Computed values

Compound & Space group & System & Theory & Remark & Result \\
\hline
[IrCl6]²⁻ in aqueous solution & - & spin-1/2 octahedral complex & B3LYP-D4/C-PCM with no outer waters & - & bond distance between Ir and Cl 2.370 Å \\
polar orthorhombic (Pca21) ZrO2 with In on 3.12% of the cation sites and Nb on 3.12% of the cation sites & - & stress-free, one quasi-random Zr30InNbO64 cell, uniform polarization reversal with the polar and spacer layers swapping roles & LDA & not checked against measurements & energy difference between the reversed and initial states at fixed dopant positions -0.3 meV per formula unit; P$_{sp}$ (half the switching charge along c) 56.4 μC/cm² \\
B1-phase AlN with Mg occupying 12.5% and Si occupying 12.5% of cation sites & - & zero external stress, random alloy modelled by one Al$_{36}$Mg$_6$Si$_6$N$_{48}$ SQS & LDA & the same calculation in r2SCAN+rVV10 missed its lab check & relative energy (wurtzite phase = 0) 191.0 meV per formula unit \\
amorphous oxide with a metal composition of In:Ga:Zn = 10:1:1 & - & Ga atom (bonded to 4 O at 1.82 to 1.84 Å), defect-free, melt-quenched sample 1 & r²SCAN with semicore states & such values missed their lab check; a learned potential made the glass & gallium-71 quadrupolar coupling C_Q -13.1 MHz \\
wurtzite GaN & P63mc & interstitial Fe, charge +2, spin 2, about Cs symmetry, nucleus: N with 1 Fe at 1.93 Å and 4 Ga at 1.99 to 2.20 Å, 1.93 Å from the atom with the most spin & HSE06 & - & p contribution to the site's PAW-sphere spin magnetisation 0.111 electrons \\
a-SiO$_2$ with Si-CH$_3$ species at an areal density of 4.1 nm⁻² & - & etch step (*O)3Si(CH3) + H2O(g) → (*O)2Si(CH3)(OH) + *OH (H2O breaking the Si-O back bond), Si site, reactant r(Si-O) = 1.62, 1.64, 1.67 Å and r(Si-C) = 1.85 Å, rupture of the 1.62 Å bond, A$_{cell}$ = 1.45 nm² & transition-state theory on rev-vdW-DF2//r²SCAN+rVV10 & r2SCAN+rVV10 missed its lab check on barriers; may include the release of crowding strain; one patch of a glass that a learned potential made; one site of one small amorphous model & log₁₀ of the barrier-crossing rate (s⁻¹ per free site) from the gas phase at 25 °C and 1 Torr -15.4; log₁₀ of the barrier-crossing rate (s⁻¹ per free site) from the gas phase at 250 °C and 1 Torr -7.9; log₁₀ of the barrier-crossing rate (s⁻¹ per free site) from the gas phase at 600 °C and 1 Torr -3.8; log10(k/s⁻¹) for barrier crossing from the adsorbed state at 25 °C -11.0; log10(k/s⁻¹) for barrier crossing from the adsorbed state at 250 °C -1.6; log10(k/s⁻¹) for barrier crossing from the adsorbed state at 600 °C 3.3 \\
amorphous In-Ga-Zn oxide (In:Ga:Zn = 2:1:1) & - & O atom (bonded to 3 In and 1 Zn; 3.48 Å from the defect) at an O vacancy (charge +2; the missing O was bonded to 2 In and 1 Ga; nearest metals In at 2.2 Å, Ga at 2.9 Å, Zn at 3.2 Å, In at 3.4 Å and Ga at 3.8 Å) & r2SCAN & such values missed their lab check; a learned potential made the glass & ¹⁷O NMR quadrupolar coupling parameter C_Q 2.10 MHz; asymmetry parameter of the nuclear quadrupole interaction 0.84 \\
amorphous oxide with a metal composition of In:Ga:Zn = 1:1:4 & - & O atom (bonded to 2 Ga and 2 Zn; 3.24 Å from the defect) at interstitial H (charge +1; as a hydroxyl; nearest metals Zn at 2.4 Å, Ga at 2.5 Å, Zn at 2.7 Å, Zn at 2.7 Å and Zn at 2.7 Å) & r2SCAN & such values missed their lab check; a learned potential made the glass; includes a lasting rearrangement of the glass & ¹⁷O NMR quadrupolar coupling parameter C_Q 3.85 MHz; asymmetry parameter of the nuclear quadrupole interaction 0.21 \\
gas-phase dissociative ionization e⁻ + Ta(OEt)4 → Ta(OEt)3 + OEt⁺ (rearranged) + 2 e⁻ & - & - & r²SCAN-D4//ωB97X-D3(BJ) & not checked against measurements & thermodynamic threshold (T = 0 K) 10.35 eV \\
amorphous InGaZnO4 of low density (5.53 g/cm³) & - & In atom (neighbours O at 2.10, 2.17, 2.17, 2.23, 2.26 and 2.32 Å; nearest metal Zn at 3.03 Å; 4.86 Å from the defect) at an O vacancy (charge +1; the missing O was bonded to 2 In and 1 Zn; nearest metals In at 2.1 Å, In at 2.1 Å, Zn at 2.7 Å, Zn at 3.6 Å and Zn at 3.7 Å) & r2SCAN & a learned potential made the glass; it may ionize in a larger cell; this form is never the stable one in HSE06 & s-channel spin population in the atom's projector augmented-wave sphere 0.007 electrons; p spin population ρ$_p$ inside the atom's PAW sphere 0.003 electrons; atomic d spin population ρ$_d$ within the PAW radius 0.001 electrons \\
CH4 adsorbed on Si(100)-(2×1), with one NH2 and one H on each dimer, and every NH2 on the same side of the row & - & coverage 0.85 per nm², intact & RPBE-D3//r²SCAN+rVV10 & not checked against measurements & E$_{slab}$+ads − E$_{slab}$ − E$_{ads}$,free -0.15 eV \\
gas-phase reaction Mo(NMe2)6 + NH3 → Mo(NH2)(NMe2)5 + HNMe2 & - & - & PBE0-D3(BJ) & - & imaginary frequency of the transition state (absolute value) 1110 cm⁻¹; N···H separation in the TS structure for the bond undergoing scission 1.205 Å; Mo···N separation in the TS structure for the bond undergoing scission 2.383 Å; transition-state N-H bond length (bond being formed) 1.325 Å; transition-state Mo-N bond length (bond being formed) 2.277 Å \\